Simulation summary

## hydroxylated α-Al₂O₃(0001) surface (15.3 bridging OH nm⁻²), reaction O-H* + VCl4 → O-VCl3* + HCl (first ligand exchange), surface supercell of 1.37 nm²
rev-vdW-DF2//r2SCAN+rVV10 results
remark: r2SCAN+rVV10 missed its lab check on barriers; other bonds change too
ΔE‡ (from the adsorbed state): 1.26 eV
ΔETS with reactants at infinite separation as reference: -0.36 eV
ΔE‡_rev (adsorbed products): 0.78 eV